First-principles data

formula, space group, theory, result
rhombohedral BaBiO3, -, GW (G0W0 from r2SCAN), calculated direct gap Eg^dir 1.83 eV; quasiparticle renormalization factor Z at the VBM 0.73; Z_CBM 0.76; calculated electronic band gap Eg with SOC included 0.73 eV; calculated minimum direct band gap with spin-orbit coupling 1.78 eV
Ti2NiN, Cmcm, DFT-r2SCAN, real part of the dielectric function at 633 nm 6.1; ε2 at 633 nm 22
Fr3PtO4, I4/mmm, DFT-r2SCAN, maximum sphere-projected spin moment 0.84 Bohr magnetons
Cs3Tm3PaS8, R-3m, r2SCAN+rVV10 shifted to the HSE06 gap, zero-frequency electronic refractive index 2.09; ε∞ 4.38; 589 nm refractive index 2.21; optical birefringence (λ → ∞) 0.089; optical birefringence at 589 nm 0.190; photon energy hν at the 1 per micron onset of direct absorption 2.12 eV
SrAu2ZnGe, Imm2, DFT-r2SCAN, Sr 4d projected DOS at the Fermi level (states/eV per Sr atom) 0.46; Au 5d projected DOS at the Fermi level (states/eV per Au atom) 0.094; Zn 3d projected DOS at the Fermi level (states/eV per Zn atom) 0.009; Ge 4s projected DOS at the Fermi level (states/eV per Ge atom) 0.041; Ge 4p projected DOS at the Fermi level (states/eV per Ge atom) 0.57
Ca2AgAl3, P63/mmc, DFT-r2SCAN, hyperbolic spectral bandwidth Δ(ħω) 0.00 eV; average interband dielectric loss factor ε″ over the 800–2500 nm band 50
Ra2P2S6, P2_1/c, DFT-HSE06, calculated band-gap energy 4.17 eV
K2Y2HfSe6, C2/m, r2SCAN+rVV10 shifted to the HSE06 gap, "n(589 nm, E ⊥ ab) 2.35; na(589 nm) 2.63; refractive index along the b axis at 589 nm 2.65"
Ca2CuGa3, Cm, DFT-r2SCAN, average interband dielectric loss factor ε″ over the 800–2500 nm band 25
TaVSi2As2, P4mm, DFT-r2SCAN, shortest Si–Si bond length 2.44 Å; distance between the nearest vanadium and silicon atoms 2.54 Å; distance between the nearest vanadium and arsenic atoms 2.62 Å; distance between the nearest tantalum and silicon atoms 2.65 Å; distance between the nearest tantalum and arsenic atoms 2.67 Å
Zr3Rh4Sn, Pm, DFT-r2SCAN, calculated band-gap energy 0.00 eV
C44H26, P-1, r2SCAN+rVV10, electron effective mass for density of states calculations 2.9 m0; conduction-band effective DOS at room temperature 1.3e+20 cm⁻³; spacing of the two lowest CBs 0.36 eV; valence-band hole effective mass 1.2 m0; hole density-of-states effective mass 1.8 m0; 300 K effective density of valence-band states NV 6.2e+19 cm⁻³
NaLiPaS3, P2_1/m, r2SCAN shifted to the HSE06 gap, calculated absorption onset energy minus bandgap 0.06 eV; photon energy hν at the 10 per micron onset of direct absorption 2.32 eV; direct absorption coefficient at 589 nm 0.55 per μm; photovoltaic efficiency limit of a 0.5 μm film from direct optical transitions 18.0 %
Y2RhGa3, Cm, DFT-r2SCAN, mean Bader effective charge QB of Y 1.65 e; mean Bader effective charge QB of Rh -1.49 e; mean Bader effective charge QB of Ga -0.60 e
Na6FeH8, Fm-3m, DFT-HSE06, calculated band-gap energy 2.60 eV
La2SiBC, P2_1/m, DFT-r2SCAN, L* 68; a* (CIELAB colour) 2; CIELAB b* 3; chroma (C*ab) 4
Y2TiInN, P4/mmm, DFT-r2SCAN, electric field gradient Vzz at Y -8.91 ×10²¹ V/m²; asymmetry parameter η of the Y EFG tensor 0.36; electric field gradient Vzz at Ti -10.8 ×10²¹ V/m²; asymmetry parameter η of the Ti EFG tensor 0.00; magnitude of the Ti quadrupole coupling constant 64.2 MHz; max. NQR freq. (Ti) 13.8 MHz
ZrAg3In, Cmcm, DFT-r2SCAN, mean Bader effective charge QB of Zr 1.50 e; mean Bader effective charge QB of Ag -0.51 e; mean Bader effective charge QB of In 0.03 e
MgGeSe3, P2_1/m, r2SCAN+rVV10, n(Ge 4s) per atom summed over filled states 1.3; normalized first moment of the occupied Ge 4s projected density of states about the VBM -9.75 eV; n(Ge 4p) per atom summed over filled states 2.2; n(Se 4p) per atom summed over filled states 4.7; normalized first moment of the occupied Se 4p projected density of states about the VBM -2.37 eV
Mg6PdSb2, P-62m, DFT-r2SCAN, reflectance (λ = 450 nm) 49 %; reflectance (λ = 550 nm) 49 %; reflectance (λ = 633 nm) 52 %; reflectance (λ = 650 nm) 52 %
Zr6MoIr5, Cmmm, DFT-r2SCAN, L* 77; a* (CIELAB colour) 1; CIELAB b* 2; chroma (C*ab) 2
Mg3Ag2Al4, C2/m, DFT-r2SCAN, E_f 0.00 eV per atom
MgScSe2, P-3m1, DFT-r2SCAN, dip position in the reflection spectrum 590 nm; minimum reflectance of the dip 5 %
Ca4Te3, R-3m, r2SCAN+rVV10, "ωp 1.12 eV; r.m.s. Fermi speed 3.46 ×10⁵ m/s; bulk resistivity × electron mean free path 140 ×10⁻¹⁶ Ω m²; ωp,min 0.66 eV; plasma frequency along the direction where it is highest 1.30 eV; ρ × λ (best axis) 105 ×10⁻¹⁶ Ω m²"